Calculated properties

[r2SCAN-D4/SMD//B3LYP-D4] attack of aqueous NH3 on Si(SiH3)3–H (molecular model of Si) with Si–H bond rupture, 3 extra explicit H2O, [etchant] = 1 M, direct route, no adduct (remark: this method missed its lab check): Gibbs free energy barrier at 25 °C (largest rise from the reactants or any preceding minimum) = 157.7 kJ/mol, log10 of the reaction rate per bond in 1/s from the Eyring equation at 25 °C with 1 M etchant = -14.8
[r2SCAN-D4/SMD//B3LYP-D4] the aqueous cleavage of the Si-Cl bond of SiH2(SiH3)-Cl (a cluster model of silicon after a halogen's etch) by OH⁻, 3 further explicit waters, etchant at 1 mol/L, direct path with no adduct (remark: this method missed its lab check; rough, as its top isn't a saddle): Gibbs free energy barrier at 25 °C (largest rise from the reactants or any preceding minimum) = 28.3 kJ/mol, log10 of the reaction rate per bond in 1/s from the Eyring equation at 25 °C with 1 M etchant = 7.8
[LC-ωPBE-D3(BJ)/SMD//B3LYP-D4] the aqueous cleavage of the Si-N bond of Si(OH)3-NH2 (a cluster model of silicon nitride) by water (helped by NH4⁺), 3 further explicit waters, etchant at 1 mol/L, an alternative to the lowest path found, associative path (remark: this method missed its lab check; a structure keeps a stray imaginary mode; ωB97M-V's Si-N barriers are far below those from measured etch rates): Gibbs free energy barrier at 25 °C (largest rise from the reactants or any preceding minimum) = 47.1 kJ/mol
[r2SCAN-D4/SMD//B3LYP-D4] Sc–O bond cleavage in Sc(OH)2(H2O)-OSc(OH)2(H2O) (a cluster model of Sc2O3) by HF2⁻ in aqueous solution, microsolvated by 3 extra waters, 1 mol/L etchant, metal binds the entering ligand first (remark: this method missed its lab check; the metal has fewer neighbors than in many solids, so may react far more easily than its film; the metal may hold too few waters; ωB97M-V's barriers on metals are below measured ones; forms with a further bridge, which can be much lower, were left out): Gibbs free energy barrier at 25 °C (largest rise from the reactants or any preceding minimum) = 45.4 kJ/mol, log10 of the reaction rate per bond in 1/s from the Eyring equation at 25 °C with 1 M etchant = 4.8
[PBE0-D3(BJ)/SMD//B3LYP-D4] Ga-N bond breaking by H2O in the water-solvated Ga(OH)2(H2O)-NH2 cluster model of GaN, 3 extra explicit H2O, pure water, hydrolysis reaction (remark: this method missed its lab check; the metal has fewer neighbors than in many solids, so may react far more easily than its film; the metal may hold too few waters; ωB97M-V's barriers on metals are below measured ones): Gibbs free energy barrier at 25 °C (largest rise from the reactants or any preceding minimum) = 46.0 kJ/mol, log10 of the reaction rate per bond in 1/s from the Eyring equation for pure water at 25 °C = 4.7
[LC-ωPBE-D3(BJ)/SMD//B3LYP-D4] aqueous etch step in which HF plus H3O⁺ breaks the Si-O bond of Si(OH)3-OH, associative mechanism, not the lowest pathway located, 3 additional explicit waters, preformed etchant complex at 1 mol/L (remark: this method missed its lab check): Gibbs free energy barrier at 25 °C (largest rise from the reactants or any preceding minimum) = 67.4 kJ/mol
[PBE0-D3(BJ)/SMD//B3LYP-D4] acidic Si–O hydrolysis (cluster: Si(OH)2F-OSi(OH)3, model for: SiO2, etchant: aq. H3O⁺), 3 added explicit waters, c(etchant) = 1 mol/L, associative path instead of the lowest path located (remark: this method missed its lab check; probably too high, as the hydronium must stay beside the bond): Gibbs free energy barrier at 25 °C (largest rise from the reactants or any preceding minimum) = 80.1 kJ/mol
[LC-ωPBE-D3(BJ)/SMD//B3LYP-D4] F⁻-assisted Si–Ge hydrolysis step in the aqueous etching of SiGe (modeled by the SiH2(GeH3)-GeH3 cluster), 3 added explicit waters, c(etchant) = 1 mol/L, associative path instead of the lowest path located (remark: this method missed its lab check; rough, as a constrained structure stands in for a saddle; ωB97M-V's barriers for Ge and SiGe are far above those from measured etch rates): Gibbs free energy barrier at 25 °C (largest rise from the reactants or any preceding minimum) = 112.8 kJ/mol